Crystal, Symmetry, System, Theory, Remark, Result
Mg7CuZn16As16, No. 12, -, B3LYP, -, calculated band gap 0.00 eV
Ga4SnSb2Te, I-4, -, HSE06 hybrid DFT, -, calculated least direct gap 0.70 eV; calculated band gap with spin-orbit coupling 0.47 eV
Gd11Al20SbO48, F222, (100) surface, r2SCAN meta-GGA, -, surface energy 1.57 J/m²
Cu6Sn5, No. 15, "(112) slab, slab: large", r2SCAN meta-GGA, -, adsorption energy of H by r2SCAN -0.10 eV; adsorption energy of O by r2SCAN 0.82 eV; adsorption energy of H less that of O by r2SCAN -0.92 eV
TaRu3, Pm-3m, dilute Hg solute, r2SCAN meta-GGA, -, heat of solution of Hg 0.77 eV; heat of solution of Hg at saturation 0.77 eV; change of volume by one atom of Hg 4.9 Å³
WCo, P63/mmc, -, r2SCAN meta-GGA, -, formation energy 0.14 eV per atom
ErMgAu, No. 189, O in an interstitial position, r2SCAN meta-GGA, 4f moments left out, binding energy of one added O atom 4.55 eV; volume that one added O atom takes up 6.0 Å³; change of the cell's net moment with one O atom added 0.00 μB
BiS2, C2/m, Pb on S's site, "r2SCAN+rVV10, against HSE06's band edges", -, "defect's donor level, below the conduction-band bottom 0.83 eV; defect's acceptor level, above the valence-band top 1.29 eV; defect's deepest level, from the nearer band edge 0.83 eV"
Ba4PdIn3, Pmm2, -, r2SCAN meta-GGA, -, density 5.30 g/cm³; energy above competing phases 51 meV/atom; cohesive energy 2.96 eV/atom; states at Fermi level 1.07 per eV per atom
AgCu2TaSe4, No. 111, -, r2SCAN meta-GGA, -, density 6.09 g/cm³; energy above competing phases -7 meV/atom; cohesive energy 4.16 eV/atom
Y7MoNi8Bi8, No. 216, -, r2SCAN meta-GGA, -, formation energy -0.56 eV per atom
HgSnF6, No. 148, -, HSE06 hybrid DFT, -, calculated band gap 4.52 eV
CaYCuSe3, No. 63, (010) slab, r2SCAN meta-GGA, -, surface energy 0.51 J/m²
MgHgSi2P4, No. 82, Cu in an interstitial position, a hydrogen-like model (on r2SCAN's band mass), a hydrogen-like estimate, "defect's donor level, below the conduction-band bottom 0.03 eV; defect's deepest level, from the nearer band edge 0.03 eV"
Cu5Cr2O10, No. 2, -, r2SCAN+U+rVV10, -, density 4.91 g/cm³; energy above competing phases 83 meV/atom
K3TcN3, No. 14, -, r2SCAN meta-GGA, -, magnetic moment 0.00 μB per atom
Nb3Sb3Te4, I-42m, -, r2SCAN+rVV10, -, magnetic moment 0.00 μB per atom
GaGeO3, C2/c, -, HSE06 hybrid DFT, -, formation energy -1.51 eV per atom
CsHgBr3, No. 15, (010) slab, r2SCAN+rVV10, -, adsorption energy of CO by the try's functional -0.244 eV
CuAu-I InAlAs2, -, (100) slab, r2SCAN meta-GGA, -, surface energy 0.70 J/m²
ZrNbGe, No. 139, -, r2SCAN meta-GGA, -, volume 18.6 Å³ per atom
Hf15VO32, No. 1, (001) slab, r2SCAN meta-GGA, -, surface energy 1.67 J/m²
Sr3Ni6Sb4P2, No. 71, -, r2SCAN meta-GGA, -, volume 19.3 Å³ per atom
Bi2TiO5, No. 36, (310) slab, r2SCAN+rVV10, -, semilocal electron affinity 4.05 eV; semilocal ionisation energy 7.15 eV
rock-salt SnSe, Fm-3m, (210) surface, r2SCAN+rVV10, perhaps lowered by a distortion, surface energy 0.34 J/m²
TaAl2, I41/amd, -, r2SCAN meta-GGA, -, shear modulus 90 GPa; Young's modulus 224 GPa
BiNiO(AsO4), No. 14, -, r2SCAN+U, -, calculated band gap 3.66 eV
Y6GaTe3S2, No. 12, neutral Ga vacancy defect, r2SCAN+rVV10, -, change of the net moment by a vacancy 0.00 μB
Sm2ZnSb4, No. 115, -, r2SCAN+rVV10, -, bulk modulus 66 GPa
Bi2TeO6, No. 64, (131) slab, r2SCAN meta-GGA, -, surface energy 0.91 J/m²
AgMgGaTe3, No. 20, -, r2SCAN meta-GGA, -, magnetic moment 0.00 μB per atom
AgCd2GaSe4, No. 8, -, "HSE06 with spin-orbit coupling where it matters, averaged at 300 K, over all directions", -, mean hole mass in HSE06 0.53 mₑ